Computed values

formula  case  method  remark  result
otherwise clean 2×1-reconstructed Si(001) with one P atom at the closest like top site that shares no bond with the site  reaction H* + H* → H2(g) (recombinative desorption) at neighbouring atoms of two dimers in one row (Si-H and Si-H), 2.36 nm² slab cell  rev-vdW-DF2//r2SCAN+rVV10  not checked against measurements; a bare dimer is flat rather than buckled in some state; includes a rearrangement after desorption  energy required to desorb the gaseous product -0.37 eV
an isolated pair of neutral Pd and Ag atoms  lowest electronic state found, head-on collision, by centre-of-mass energy  scalar-relativistic MP2  not checked against measurements  closest-approach distance at 3 eV 1.915 Å; closest-approach distance at 10 eV 1.697 Å; closest-approach distance at 100 eV 1.193 Å
metathesis reaction SiF$_{4}$ + SiH$_{2}$Cl$_{2}$ → SiClF$_{3}$ + SiH$_{2}$ClF in the gas phase  -  ωB97M-V//ωB97X-D3(BJ)  not checked against measurements  ΔH‡ (298 K, singlet path, vs. separated reactants) 146.8 kJ/mol
a-HfO$_{2}$ (6.7 OH/nm²)  reaction O-H* + PH3 → O-PH2* + H2, at a gas pressure of 10 Pa, in a 1.19 nm² simulation cell  transition-state theory on r2SCAN+rVV10  this method missed its lab check on sticking probabilities; a lower path may exist; one patch of a glass that a learned potential made; with estimated vibrations  k$_{B}$ T² d ln k/dT for the reaction from the adsorbed state at 250 °C 2.37 eV; base-10 logarithm of the Arrhenius A factor for reaction from the adsorbed precursor state in s⁻¹ at 250 °C 11.5; log10 of the rate constant from the adsorbed state in s⁻¹ at 250 °C -11.3; log10 k$_{r}$ (reverse reaction, k$_{r}$ in s⁻¹) at 250 °C -4.1; log10 of the reactive uptake coefficient at 250 °C -21.7
gas-phase conversion of In(CH$_{3}$)$_{3}$ to In(SiH$_{3}$)(CH$_{3}$)$_{2}$ via silylation by SiH$_{4}$ with release of CH$_{4}$  -  transition-state theory with Eckart tunneling on r2SCAN-D4//ωB97X-D3(BJ)  not checked against measurements  decadic logarithm of the reaction rate constant in cm³ per molecule per second at 100 °C in the high-pressure limit -29.9; decadic logarithm of the reaction rate constant in cm³ per molecule per second at 200 °C in the high-pressure limit -26.5; decadic logarithm of the reaction rate constant in cm³ per molecule per second at 300 °C in the high-pressure limit -24.2; decadic logarithm of the reaction rate constant in cm³ per molecule per second at 400 °C in the high-pressure limit -22.5
parallel bilayer of CdI2-type CaCl2 on InSe in AbbA BcA stacking  site order bottom to top, uppercase = anion, coherently strained layers  LDA  not checked against measurements  distance from the top atomic plane of the lower layer to the bottom atomic plane of the upper layer 2.937 Å; potential step (top vacuum minus bottom vacuum) 142.8 mV; interlayer shear frequency ω$_{S}$ in the rigid-layer model 17.2 cm^-1; ω$_{LBM}$ (rigid layers) 33.9 cm^-1
thermal ALD of Rh on Rh(111) using sequential Rh(acac)(cod), O$_{2}$ and H$_{2}$ pulses  doses: 10 Pa for 2 s then 100 Pa for 10 s then 100 Pa for 10 s, with 5 s purges, acac: acetylacetonate, cod: 1,5-cyclooctadiene  a mean-field microkinetic model on RPBE//rev-vdW-DF2 (worse than guessing on published processes)  this model missed its lab check; the model has no sink for the precursor's carbon, so any that stays limits growth; no growth of Rh; that may be false, as this functional puts deposition too far uphill  net number of Rh atoms deposited per unit area per cycle at 100 °C 0.00 atoms/nm²; net number of Rh atoms deposited per unit area per cycle at 200 °C 0.00 atoms/nm²; net number of Rh atoms deposited per unit area per cycle at 300 °C 0.00 atoms/nm²
gaseous ZrCl(OEt)  name: chloro(ethoxo)zirconium  binary-encounter-Bethe (BEB) theory on Hartree-Fock orbitals with an ωB97M-V threshold  not checked against measurements; its ionization threshold is unsure; Hartree-Fock's electronic state may differ from DFT's; a ground state's spin is unsure  k$_{ion}$ (Maxwellian electrons, k$_{BT}$ = 2 eV) 1.1e-15 m³/s; k$_{ion}$ (Maxwellian electrons, k$_{BT}$ = 3 eV) 5.6e-15 m³/s; k$_{ion}$ (Maxwellian electrons, k$_{BT}$ = 5 eV) 2.7e-14 m³/s; k$_{ion}$ (Maxwellian electrons, k$_{BT}$ = 10 eV) 1.1e-13 m³/s